Computed values

- gas-phase formation of Ta(NH₂NH)Cl₄ and HCl from TaCl₅ and N₂H₄ by protonolysis: ωB97M-V//ωB97X-D3(BJ) (remark: this method missed its lab check on activation energies) transition-state enthalpy at 298 K (relative to the separated reactants, singlet path, step 2 of 2) -28.9 kJ/mol
- gas-phase ligand exchange Pt(MeCp)(CH3)3 + AlH(CH3)2 → PtH(MeCp)(CH3)2 + Al(CH3)3: PW6B95-D3(BJ)//ωB97X-D3(BJ) (remark: not checked against measurements) transition-state enthalpy at 298 K (relative to the separated reactants, singlet path, step 1 of 2) 21.8 kJ/mol
- gas-phase reaction HfCp2Cl2 + SiH(OSiH3)3 → HfHCp2Cl + SiCl(OSiH3)3, second reactant: a molecular model of a hydride; surface modeled: silica: PW6B95-D3(BJ)//ωB97X-D3(BJ) (remark: not checked against measurements; part of the path wasn't followed, so the barrier may be higher) transition-state enthalpy at 298 K (relative to the separated reactants, singlet path) 75.1 kJ/mol
- ligand-exchange pathway from SiCl₄ + AlH(CH₃)₂ to SiHCl₃ + Al(CH₃)₂Cl in the gas phase: r²SCAN-D4//ωB97X-D3(BJ) (remark: not checked against measurements) transition-state enthalpy at 298 K (relative to the separated reactants, singlet path, step 2 of 2) -15.1 kJ/mol
- bimolecular gas-phase O-transfer step from MoOF₄ + CO to MoF₄ + CO₂: PW6B95-D3(BJ)//ωB97X-D3(BJ) (remark: the same calculation in ωB97M-V missed its lab check on activation energies; spin-contaminated; part of the path wasn't followed, so the barrier may be higher) transition-state enthalpy at 298 K (relative to the separated reactants, singlet path) 177.2 kJ/mol
- gas-phase abstraction from CoCl₂ by SiH₃ to form CoCl and SiH₃Cl: CCSD(T)//ωB97X-D3(BJ) (remark: the same calculation in ωB97M-V missed its lab check on activation energies; the saddle lies below the separated products; part of the path wasn't followed, so the barrier may be higher; its basis overbinds saddles with such heavy atoms, so the barrier is probably too low) transition-state enthalpy at 298 K (relative to the separated reactants, triplet path) -130.3 kJ/mol
- bimolecular gas-phase O-transfer step from Co(CO)₂(NO) + N₂O to CoO(CO)₂(NO) + N₂: ωB97M-V//ωB97X-D3(BJ) (remark: this method missed its lab check on activation energies; spin-contaminated; a lower saddle may exist; one step's saddle wasn't found in DFT) transition-state enthalpy at 298 K (relative to the separated reactants, triplet path, step 1 of 2) 102.8 kJ/mol
- ligand-exchange pathway from WOCl₄ + AlH₃ to WH(O)Cl₃ + AlH₂Cl in the gas phase: r²SCAN-D4//ωB97X-D3(BJ) (ωB97X-V for some structures) (remark: not checked against measurements) transition-state enthalpy at 298 K (relative to the separated reactants, singlet path, step 2 of 2) -77.1 kJ/mol
- gas-phase silylation reaction IrCl(CO)₃ + SiH₄ → Ir(SiH₃)(CO)₃ + HCl: CCSD(T)//ωB97X-D3(BJ) (remark: not checked against measurements; its basis overbinds saddles with such heavy atoms, so the barrier is probably too low) transition-state enthalpy at 298 K (relative to the separated reactants, singlet path, step 2 of 2) 66.7 kJ/mol
- the gas-phase oxidative addition Pt(CH3)2(CO) + H2 → PtH2(CH3)2(CO): ωB97M-V//ωB97X-D3(BJ) (remark: this method missed its lab check on activation energies; strong spin-orbit coupling is left out) transition-state enthalpy at 298 K (relative to the separated reactants, triplet path, step 2 of 2) 194.3 kJ/mol
- the gas-phase reaction RuCp2 + SiF(OSiH3)3 → RuCpF + Si(OSiH3)3(cyclo[CHCHCHCHCH]), second reactant: a molecular model of a fluoride; surface modeled: silica: PW6B95-D3(BJ)//ωB97X-D3(BJ) (remark: not checked against measurements) transition-state enthalpy at 298 K (relative to the separated reactants, singlet path, step 1 of 2) 225.9 kJ/mol
- ligand-exchange pathway from RhCl₃ + BH₃ to RhHCl₂ + BH₂Cl in the gas phase: PBE0-D3(BJ)//ωB97X-D3(BJ) (remark: not checked against measurements; a ground state's spin is unsure; part of the path wasn't followed, so the barrier may be higher) transition-state enthalpy at 298 K (relative to the separated reactants, singlet path, step 2 of 2) -148.5 kJ/mol
- gas-phase ligand exchange Cu(Me-amd) + AlH3 → CuH + AlH2(Me-amd), Me-amd: N,N'-dimethylacetamidinate: ωB97M-V//ωB97X-D3(BJ) (remark: not checked against measurements) transition-state enthalpy at 298 K (relative to the separated reactants, singlet path, step 2 of 2) -222.2 kJ/mol
- gas-phase reaction between RhCl(CO)₂ and SiF₂ yielding the insertion product Rh(SiClF₂)(CO)₂: PBE0-D3(BJ)//ωB97X-D3(BJ) (remark: the same calculation in ωB97M-V missed its lab check on activation energies) transition-state enthalpy at 298 K (relative to the separated reactants, singlet path, step 2 of 2) -189.2 kJ/mol
- the gas-phase ligand exchange Cu(iPr-amd) + AlCl3 → CuCl + Al(iPr-amd)Cl2, iPr-amd: N,N'-diisopropylacetamidinate: PBE0-D3(BJ)//ωB97X-D3(BJ) (remark: not checked against measurements) transition-state enthalpy at 298 K (relative to the separated reactants, singlet path, step 2 of 2) -237.8 kJ/mol
- the gas-phase ligand exchange Rh(acac)(cod) + BH3 → RhH(cod) + BH2OC(CH3)(CHC(CH3)(O)), acac: acetylacetonate, cod: 1,5-cyclooctadiene: PW6B95-D3(BJ)//ωB97X-D3(BJ) (remark: not checked against measurements; a lower saddle may exist) transition-state enthalpy at 298 K (relative to the separated reactants, singlet path, step 2 of 2) -12.5 kJ/mol
- the gas-phase protolysis IrF6 + N2H4 → Ir(NH2NH)F5 + HF: r²SCAN-D4//ωB97X-D3(BJ) (remark: the same calculation in ωB97M-V missed its lab check on activation energies; spin-contaminated; one step's saddle wasn't found in DFT; strong spin-orbit coupling is left out) transition-state enthalpy at 298 K (relative to the separated reactants, doublet path, step 1 of 2) -72.8 kJ/mol
- Ni(PF₃)₃ + HI → NiHI(PF₃)₃ (gas phase, oxidative addition): PBE0-D3(BJ)//ωB97X-D3(BJ) (remark: the same calculation in ωB97M-V missed its lab check on activation energies) transition-state enthalpy at 298 K (relative to the separated reactants, singlet path, step 2 of 2) -68.7 kJ/mol
- the gas-phase reaction SiCl3(CH2CH2CH3) + Si(NH2)4 → Si(NH2)3(NHSiCl2(CH2CH2CH3)) + HCl, second reactant: a molecular model of an amino group; surface modeled: silicon nitride: ωB97M-V//ωB97X-D3(BJ) (remark: not checked against measurements) transition-state enthalpy at 298 K (relative to the separated reactants, singlet path, step 1 of 2) 22.9 kJ/mol
- vapor-phase BH₃ addition to MoOCl₃ producing MoH(BH₂O)Cl₃: PW6B95-D3(BJ)//ωB97X-D3(BJ) (remark: not checked against measurements; part of the path wasn't followed, so the barrier may be higher) transition-state enthalpy at 298 K (relative to the separated reactants, doublet path, step 2 of 2) -24.8 kJ/mol
- the gas-phase oxidative addition CoCl2 + SiH4 → CoH(SiH3)Cl2: r²SCAN-D4//ωB97X-D3(BJ) (remark: the same calculation in ωB97M-V missed its lab check on activation energies; a lower saddle may exist; part of the path wasn't followed, so the barrier may be higher) transition-state enthalpy at 298 K (relative to the separated reactants, sextet path) 303.7 kJ/mol
- Ni(CO)₃ + HI → NiHI(CO)₃ (gas phase, oxidative addition): ωB97M-V//ωB97X-D3(BJ) (remark: this method missed its lab check on activation energies; one step's saddle wasn't found in DFT) transition-state enthalpy at 298 K (relative to the separated reactants, singlet path, step 2 of 2) 8.9 kJ/mol
- gas-phase formation of Ti(NH₂NH)Br₃ and HBr from TiBr₄ and N₂H₄ by protonolysis: CCSD(T)//ωB97X-D3(BJ) (remark: the same calculation in ωB97M-V missed its lab check on activation energies; one step's saddle wasn't found in DFT; its basis overbinds saddles with such heavy atoms, so the barrier is probably too low) transition-state enthalpy at 298 K (relative to the separated reactants, singlet path, step 2 of 2) -7.2 kJ/mol
- gas-phase reaction between HfCl₄ and SiF₂ yielding the insertion product Hf(SiClF₂)Cl₃: ωB97M-V//ωB97X-D3(BJ) (remark: this method missed its lab check on activation energies; DFT didn't confirm the whole path) transition-state enthalpy at 298 K (relative to the separated reactants, singlet path, step 1 of 2) -36.1 kJ/mol